ordered Ta0.5Nb0.5O2 [C2/c] was studied in HSE06, where its calculated electronic band gap equals 1.30 eV.